Calculated properties

a collision-limit estimate on ωB97M(2)//PBE0-D3(BJ) with Lindemann falloff gives the gas-phase reaction [CH3][N]1[SiH]2[N]([CH3])[C]12[CH3] → [CH3][N]1[Si]2[N]([CH3])[C]12[CH3] + H (remark: not checked against measurements) a log10 of an upper bound on the rate constant in s⁻¹ (300 °C, in 100 Pa of N2) of -11.4.

a collision-limit estimate on ωB97M-V//PBE0-D3(BJ) with Lindemann falloff predicts that the gas-phase reaction cyclo[C(CH2CH3)CH2CH2CHCHCH] → cyclo[C(CH2)CH2CH2CHCHCH] + CH3 (remark: not checked against measurements) has a log10 of an upper bound on the rate constant in s⁻¹ (300 °C, in 100 Pa of N2) of -7.4.